Calculated properties

the study of a defect (r²SCAN, against HSE06's band edges) gives Co<sub>Al</sub> in orthorhombic Al<sub>2</sub>O<sub>3</sub> (No. 60) a ΔH<sub>f</sub> of the defect at E<sub>F</sub> = E<sub>VBM</sub> + E<sub>g</sub>/2 in its most favorable growth limit of 0.65 eV.

the study of a defect (r²SCAN, against HSE06's band edges, with one trapped carrier's self-interaction removed) predicts that Na<sub>Mg</sub> in MgO has a ΔH<sub>f</sub> of the defect at E<sub>F</sub> = E<sub>VBM</sub> + E<sub>g</sub>/2 in its most favorable growth limit of -0.68 eV.

the study of a defect (r²SCAN+rVV10, against HSE06's band edges) predicts that Bi<sub>Sn</sub> in 4H-SnS<sub>2</sub> has a ΔH<sub>f</sub> of the defect at E<sub>F</sub> = E<sub>VBM</sub> + E<sub>g</sub>/2 in its most favorable growth limit of 1.08 eV.

the study of a defect (r²SCAN+rVV10, against HSE06's band edges) gives interstitial H in In2Te5(II) (C2/c) a ΔH<sub>f</sub> of the defect at E<sub>F</sub> = E<sub>VBM</sub> + E<sub>g</sub>/2 in its most favorable growth limit of 1.35 eV.

the study of a defect (r²SCAN, against HSE06's band edges) predicts that Cr<sub>Zn</sub> in cubic Zn<sub>3</sub>BeSe<sub>4</sub> (No. 215) has a ΔH<sub>f</sub> of the defect at E<sub>F</sub> = E<sub>VBM</sub> + E<sub>g</sub>/2 in its most favorable growth limit of 0.73 eV.

the study of a defect (r²SCAN, against HSE06's band edges) predicts that interstitial Cu in Cd2B2O5 (P-1) has a ΔH<sub>f</sub> of the defect at E<sub>F</sub> = E<sub>VBM</sub> + E<sub>g</sub>/2 in its most favorable growth limit of 0.90 eV and a copper interstitial defect formation energy relative to the pure element, with the Fermi level at midgap of 0.90 eV.

the study of a defect (r²SCAN, against HSE06's band edges) gives Li<sub>Al</sub> in tetragonal CuZn<sub>2</sub>AlTe<sub>4</sub> (No. 121) a ΔH<sub>f</sub> of the defect at E<sub>F</sub> = E<sub>VBM</sub> + E<sub>g</sub>/2 in its most favorable growth limit of 0.18 eV.

the study of a defect (r²SCAN, against HSE06's band edges) predicts that Zn<sub>i</sub> in orthorhombic Ag<sub>3</sub>SbS<sub>4</sub> (No. 31) has a ΔH<sub>f</sub> of the defect at E<sub>F</sub> = E<sub>VBM</sub> + E<sub>g</sub>/2 in its most favorable growth limit of 1.76 eV and an interstitial formation energy at mid-gap (elemental reference) of -0.20 eV.

the study of a defect (r²SCAN, against HSE06's band edges) gives Na on B's site in B (Pnnm) a ΔH<sub>f</sub> of the defect at E<sub>F</sub> = E<sub>VBM</sub> + E<sub>g</sub>/2 in its most favorable growth limit of 4.41 eV.

the study of a defect (r²SCAN, against HSE06's band edges) predicts that Cu<sub>i</sub> in δ′-SrSiO<sub>3</sub> (No. 14) has a ΔH<sub>f</sub> of the defect at E<sub>F</sub> = E<sub>VBM</sub> + E<sub>g</sub>/2 in its most favorable growth limit of 2.52 eV and an interstitial formation energy at mid-gap (elemental reference) of 2.52 eV.

the study of a defect (r²SCAN, against HSE06's band edges) predicts that F<sub>i</sub> in rhombohedral YBiO<sub>3</sub> (No. 161) has a ΔH<sub>f</sub> of the defect at E<sub>F</sub> = E<sub>VBM</sub> + E<sub>g</sub>/2 in its most favorable growth limit of 0.72 eV and an interstitial formation energy at mid-gap (elemental reference) of -2.78 eV.

the study of a defect (r²SCAN+rVV10, against HSE06's band edges) predicts that H<sub>i</sub> in monoclinic Sb<sub>2</sub>Te<sub>3</sub> (No. 12) has a ΔH<sub>f</sub> of the defect at E<sub>F</sub> = E<sub>VBM</sub> + E<sub>g</sub>/2 in its most favorable growth limit of 1.22 eV.